First-principles data

r²SCAN gives HgPbSeTe (space group R3m) (remark: without LO-TO splitting) a highest phonon wavenumber at q = 0 (without LO–TO splitting) of 143 cm⁻¹.

HSEsol predicts that monoclinic AuNi₅ (space group C2/m) (at 16 GPa) has a net magnetic moment μ of 0.74 μB per atom.

PBEsol predicts that tetragonal Hf₅Fe₄Ge (space group P4/mmm) has an E_form of -0.36 eV atom⁻¹.

r²SCAN predicts that gamma-Nb4N3 (space group I4/mmm) (+1.5% uniaxial strain along [110]) has an average strain perpendicular to the loading direction of -0.407 %.

r²SCAN gives cubic Ca₂CdSeO₆ (space group Fm-3m) (remark: doubtful: the cell is unstable against strain in DFT) a C11 of 278.1 GPa, a C12 of 81.55 GPa and a C44 of -52.17 GPa.

r²SCAN gives tetragonal Mn₂IrZn₂PtAl₂ (space group P-4m2) a net magnetic moment μ of 0.95 μB per atom.

PET-OMat-S (machine-learned potential) gives tetragonal Au₄Si₃Sb (space group I4/mmm) a C44 of 1.32 GPa and a Poisson's ratio (Voigt–Reuss–Hill average) of 0.435.

HSE06 predicts that orthorhombic Co₃Ni₃Ru₂ (space group Pmmm) has a calculated band gap E_g of 0.00 eV.

mBJ predicts that trigonal SrZrTeO₆ (space group P312) has an electron band mass of 0.93 m_e.

PBEsol gives hexagonal HgZnSSe (space group P6₃mc) (remark: without LO-TO splitting) a highest phonon wavenumber at q = 0 (without LO–TO splitting) of 319 cm⁻¹.

HSE06 predicts that tetragonal Si₃Ge₇ (space group I-4m2) (+2.4% uniaxial strain along [100]) has a lattice constant c of 27.73 angstrom, a density of 4.421 g cm⁻³, a mean nearest-neighbour distance of 2.424 angstrom, a shortest bond length from Si to its first coordination sphere of 2.381 angstrom, a distance from silicon to the furthest atom in its first coordination sphere of 2.434 angstrom and an average strain perpendicular to the loading direction of -0.393 %.

PBEsol gives L12-ordered Au₃Cu an E_form of -0.02 eV atom⁻¹. When Au3Cu (phase not stated) is measured, the formation enthalpy is -16.1 kJ/mol (298 K).

WC gives TiRh4Zn2Ge (space group P4/mmm) (-2% biaxial strain in the (001) plane) an average DOS within approximately ±0.2 eV of the Fermi level of 0.248 states/eV per atom.

MACE-MPA-0 (machine-learned potential) gives monoclinic PdAuAg₂Ga₆ (space group P2) a B_0 of 63 GPa.

r2SCAN+D3(BJ) gives monoclinic C₂₈H₁₀F₈S₄ (space group P2₁/c) an E_form of -0.30 eV atom⁻¹.

SCAN gives orthorhombic TiW₂Al₆ (space group C222) (at 9 GPa) an average DOS within approximately ±0.2 eV of the Fermi level of 0.756 states/eV per atom.